revTPSS gives zinc-blende CuBr a transverse optical phonon frequency at the Γ point of 128 cm-1. Measurements on it find a zone-centre TO phonon of 133 cm⁻¹ (zincblende, single crystal, Raman scattering).
rVV10 gives defect chalcopyrite In₂HgTe₄ a formation enthalpy of -0.24 eV per atom.